First-principles data

- In-Ga-Zn oxide (amorphous, 3:1:1 metal atomic ratio), O atom (bonded to 3 In and 1 Ga; to 3 In and 1 Zn without the defect; 3.85 Å from the defect) at an O vacancy with one H 3.9 Å away (charge +1; as H on metal; the missing O was bonded to 1 In and 3 Zn; the metals nearest to the vacant site are Zn at 2.0 Å, Zn at 2.1 Å, Zn at 2.4 Å, In at 2.5 Å and In at 3.0 Å): HSE06 on r2SCAN geometries (remark: such values missed their lab check; a learned potential made the glass) quadrupole coupling C_Q of ¹⁷O -1.54 MHz
- Ga-adatom-stabilized clean GaN(0001)-(2×2) surface, reaction Zn(C2H5)2(g) → ZnC2H5* + C2H5* (dissociative adsorption; ZnC2H5 goes to the Ga rest atom and C2H5 to the Ga adatom) at an adatom and the nearest rest atom (bare Ga and bare Ga), 1.05 nm² surface cell: rev-vdW-DF2//r2SCAN+rVV10 (remark: not checked against measurements; one fragment hasn't reached its own site; other bonds change too) reaction energy (from the separated reactants to the product) -1.66 eV
- F/Mo(100) at a coverage of 5.1 atoms/nm², recoil ejection of F from the surface, topmost F, bonded to 2 Mo atoms of the slab, initial velocity along the outward normal, 0.79 nm² supercell, T = 0 K: r2SCAN molecular dynamics (remark: not checked against measurements; the fragment may still share charge with the slab where its flight was stopped; r2SCAN probably overstates the slab's magnetism) outward kinetic energy left to the F once it has escaped (estimated after a recoil of 6.045 eV) 0.22 eV
- amorphous InGaZnO4 with 6.9 OH groups/nm², N atom (in C8H18N2W; bonded to C and W) of the adsorbed product of the step O-H* + O-W(NtBu)2(NMe2)* → (O)2W(NtBu)2* + HNMe2 (earlier: W(NtBu)2(NMe2)2 binds at O-H and loses NMe2 as HNMe2), surface coverage 0.86 nm⁻²: r2SCAN ΔSCF on r2SCAN+rVV10 geometries (remark: not checked against measurements; one small patch, and a learned potential made the glass; the surface is metastable, as it has a lower form; the product may have lower forms) core-level N 1s binding-energy shift (relative to N bonded to C and W in gaseous W(NtBu)2(NMe2)2) -0.06 eV, initial-state part of the N 1s shift (relative to N bonded to C and W in gaseous W(NtBu)2(NMe2)2) 0.63 eV, final-state (screening) part of the N 1s shift (relative to N bonded to C and W in gaseous W(NtBu)2(NMe2)2) -0.69 eV
- amorphous Ga-Zn-O with Ga:Zn = 2:1, O atom (bonded to 2 Ga and 1 Zn; 2.77 Å from the defect) at interstitial H (charge -1; as a hydroxyl; nearest metals Zn at 2.2 Å, Zn at 2.5 Å, Ga at 2.5 Å, Ga at 2.7 Å and Ga at 2.7 Å): r2SCAN (remark: such values missed their lab check; a learned potential made the glass; the structure isn't a minimum in HSE06; metals trap two of the electrons; includes a lasting rearrangement of the glass) quadrupole coupling C_Q of ¹⁷O -4.07 MHz, field-gradient asymmetry η 0.73
- CoSi2, [11-2]-oriented open step edge on the (111) face, fluorite-type, bulk-terminated, single-layer step, vicinal (597), terraces 13.2 Å, full Si-Co-Si terrace layer, termination of third-lowest energy (PBEsol, μ midway), lowest-CN atom Co at CN = 4, non-stoichiometric by −1 Si per step period, Si average over CN 9 sites within 2.76 Å: PBEsol outward displacement from the bulk site (normal to the vicinal surface) -0.07 Å, mean change in its bond lengths from the bulk -1.2 %
- α-Al2O3 (R-3c), Ge on Al's site next to a vacancy of O, net spin 1 μB at charge +2 and 0 μB at charge +1: HSE06 (remark: one charge is never the lowest (negative U); such barriers missed their lab check, and real ones can be far lower) Marcus capture barrier (electron capture at charge +2) 2.20 eV, classical capture barrier from the configuration-coordinate curves (hole capture at charge +1) 0.03 eV, Marcus capture barrier (hole capture at charge +1) 0.02 eV
- ordered Ga0.25Al0.75P (P-43m), P-site Sn, chemically ordered alloy: r2SCAN with HSE06 band edges (remark: a charge may not be stable; this method missed its lab check) highest stable charge 2 e
- zinc-blende GaAs (F-43m), Be on Ga's site next to a vacancy of Ga, net spin 0 μB at charge 0 and 1 μB at charge -1, in a metastable form at charge -1: HSE06 (remark: the same atoms are lower as another defect; the spin is unsure; may be a broken-symmetry spin state) mass-weighted displacement ΔQ between the charge states (0/-1) 4.57 amu^½ Å, largest displacement of an atom between the charge states (0/-1) 0.34 Å
- a shorted capacitor of polar (Pca21) Hf0.5Zr0.5O2 (111) between Rh(111) electrodes, 6 cation planes thick, ordered alloy, fcc Rh strained to fit the film, abrupt single-domain model, polarization counted from cubic fluorite, polarized from bottom to top, with one O vacancy just above cation plane 1 from the bottom (by its place in the cubic fluorite), on a site that is threefold in the bulk, one per 45 Å², neutral cell: PBEsol on r2SCAN+rVV10 geometries (remark: not checked against measurements; the vacancy moved to another sort of site, and these values are for that one) vacancy formation energy (relative to O2 at 0 K, uncorrected) 2.84 eV
- aqueous Si–N hydrolysis (cluster: Si(OH)3-N(CH3)SiH3, model for: SiCN, reagent: H2O, assisting species: H3PO4), microsolvated by 3 extra waters, 1 mol/L etchant, associative route: PBE0-D3(BJ)/SMD//B3LYP-D4 (remark: this method missed its lab check; the change with temperature is unreliable; another of the molecules may react from a side branch more easily; ωB97M-V's Si-N barriers are far below those from measured etch rates) log10 of the Eyring rate per bond in s⁻¹ (80 °C, 1 mol/L of etchant) 6.1, log10 of the Eyring rate per bond in s⁻¹ (160 °C, 1 mol/L of etchant) 5.4
- the reaction SiH2I2* → SiHI2* + H* on Ru/Si-terminated CsCl-type RuSi(110) precovered with 5.1 I per nm², 0.97 nm² cell: r2SCAN+rVV10//rev-vdW-DF2 (remark: the same calculation in rev-vdW-DF2 missed its lab check on clean surfaces' barriers) activation barrier from the adsorbed reactant 0.60 eV, energy of the transition state relative to the gas-phase reactant 0.02 eV